DFT results

With LDA on r2SCAN+rVV10 geometries, we obtain for a free-standing slab model of the anatase (I41/amd) TiO<sub>2</sub> (001) surface containing 6 cation layers (2×2 slab, coverage of 3 HCl per 57 Å² on each face) (remark: not checked against measurements; these methods wrongly put other TiO2 phases below rutile) an energy relative to the bulk rutile (P42/mnm) phase and free HCl at 0 K of -55.0 meV per cation and an energy of the crystal that it was cut from relative to the bulk rutile (P42/mnm) phase of -35.8 meV per cation.